We ran rev-vdW-DF2 on an ultrathin sheet of TeSe2 (R-3m, No. 166) (2 layers) and found that its calculated smallest valence-to-conduction band gap at the same k-point is 0.800 eV.
We ran hybrid DFT (HSE06) on Si7C (100) (I-42m, No. 121) (5.2 Å film) and found that its calculated smallest valence-to-conduction band gap at the same k-point is 0.581 eV.
We ran DFT (PBEsol) on the (0001) surface of hexagonal LaH3O3 (P63/m) (3.8 Å film) and found that its calculated smallest valence-to-conduction band gap at the same k-point is 4.659 eV.
We ran HISS+SOC on MgCdSTe (11-20) (R3m, No. 160) (4.3 Å film) and found that its calculated smallest valence-to-conduction band gap at the same k-point is 3.653 eV.
When InGeO3 (10-10) (P-31m, No. 162) (13.9 Å film) is calculated with hybrid DFT (HSE06), the calculated smallest valence-to-conduction band gap at the same k-point is 2.532 eV.
When K2Ag2GeS4 (Fddd, No. 70) is calculated with hybrid DFT (HSE06), the calculated smallest valence-to-conduction band gap at the same k-point is 2.828 eV.
When YAgS2 (P2/m) is calculated with hybrid DFT (HSE06), the calculated smallest valence-to-conduction band gap at the same k-point is 2.983 eV.
We ran DFT (r2SCAN) on Mg2Cd3Se2Te3 (Imm2, No. 44) and found that its calculated smallest valence-to-conduction band gap at the same k-point is 1.546 eV.
When Sn3Se4 (110) (C2/m, No. 12) (11.5 Å film) is calculated with DFT (r2SCAN) (remark: doubtful: the gap is so narrow that the bands may be crossed or inverted), the calculated smallest valence-to-conduction band gap at the same k-point is 0.137 eV.
We ran HSE03 on the (11-20) surface of KScSeTe (R3m) (4.1 Å film) and found that its calculated smallest valence-to-conduction band gap at the same k-point is 2.751 eV.
When Sc2In3GaN6 (100) (C2/m, No. 12) (4.8 Å film) is calculated with HISS+SOC (remark: doubtful: the gap is so narrow that the bands may be crossed or inverted), the calculated smallest valence-to-conduction band gap at the same k-point is 0.457 eV.
We ran hybrid DFT (HSE06) on the (100) surface of LaAgOSe (P4/nmm) (6.1 Å film) and found that its calculated smallest valence-to-conduction band gap at the same k-point is 1.425 eV.
We ran HISS on Fr2Se3 (Cmc21) and found that its calculated smallest valence-to-conduction band gap at the same k-point is 2.148 eV.
When KLi2As (11-20) (R-3m, No. 166) (11.0 Å film) is calculated with HISS, the calculated smallest valence-to-conduction band gap at the same k-point is 1.176 eV.
When Pb4SnS5 (C2/m) is calculated with hybrid DFT (HSE06), the calculated smallest valence-to-conduction band gap at the same k-point is 0.589 eV.
When the (010) surface of orthorhombic BeSiN2 (Pna21) (11.5 Å film) is calculated with HLE17, the calculated smallest valence-to-conduction band gap at the same k-point is 4.090 eV.
We ran DFT (PBEsol) on a (100)-oriented surface of AgInS2 (silver indium sulfide) (Pmn2_1, No. 31) (4.1 Å film) and found that its calculated smallest valence-to-conduction band gap at the same k-point is 1.410 eV. In experiments on bulk AgInS2 (chalcopyrite, I-42d), the band gap is 1.9 eV (direct, at unspecified low temperature, electroreflectance).
When the (100) surface of Ba3SiCl2 (Immm) (4.7 Å film) is calculated with hybrid DFT (HSE06), the calculated smallest valence-to-conduction band gap at the same k-point is 0.528 eV.
When CuGaOS (001) (P2_1/c, No. 14) (8.8 Å film) is calculated with HSEsol, the calculated smallest valence-to-conduction band gap at the same k-point is 2.478 eV.
We ran HISS on a (110)-oriented surface of AgAlO2 (silver aluminate) (I-42d, No. 122) (8.7 Å film) and found that its calculated smallest valence-to-conduction band gap at the same k-point is 3.413 eV.
When CdHgSSe (Pmn2_1, No. 31) is calculated with hybrid DFT (HSE06), the calculated smallest valence-to-conduction band gap at the same k-point is 0.888 eV.
We ran EV93 on Cd5ZnSe6 (10-10) (P31m, No. 157) (19.1 Å film) and found that its calculated smallest valence-to-conduction band gap at the same k-point is 1.637 eV.
We ran HSE12s on PtSnMoS6 (P312) and found that its calculated smallest valence-to-conduction band gap at the same k-point is 0.412 eV.
When TaAlN2 (11-20) (P3m1, No. 156) (9.3 Å film) is calculated with hybrid DFT (HSE06) (remark: doubtful), the calculated smallest valence-to-conduction band gap at the same k-point is 0.866 eV.
We ran hybrid DFT (HSE06) on Hg2Zn3Se3Te2 (11-20) (R3m, No. 160) (6.3 Å film) and found that its calculated smallest valence-to-conduction band gap at the same k-point is 2.030 eV.
When an ultrathin sheet of ordered WS1.5Te0.5 (Cm, No. 8) (2 layers) is calculated with HISS, the calculated smallest valence-to-conduction band gap at the same k-point is 1.089 eV.
When Hg3S2Te (010) (Cc, No. 9) (19.4 Å film) is calculated with HSEsol, the calculated smallest valence-to-conduction band gap at the same k-point is 0.658 eV.
We ran HSEsol on the (10-11) surface of Rb2Sb2Al2O7 (P-3m1) (12.7 Å film) and found that its calculated smallest valence-to-conduction band gap at the same k-point is 3.195 eV.
When Sr6S5Se (C2/m, No. 12) is calculated with r2SCAN+rVV10, the calculated smallest valence-to-conduction band gap at the same k-point is 3.207 eV.
When a (11-20)-oriented film of MgSn2As2 (about 8 Å thick (on the ordered crystal's own axes), with Zn for the outermost Sn) is calculated with hybrid DFT (HSE06), the calculated smallest valence-to-conduction band gap at the same k-point is 1.099 eV.
We ran mTASK on a (11-20)-oriented film of ScInS2 (about 7 Å thick (on the ordered crystal's own axes), with Te for the outermost S) and found that its calculated smallest valence-to-conduction band gap at the same k-point is 1.576 eV.
We ran r2SCAN+rVV10 on Ca2Nb2O7 (calcium pyroniobate) (C2/m, No. 12) and found that its calculated smallest valence-to-conduction band gap at the same k-point is 4.676 eV.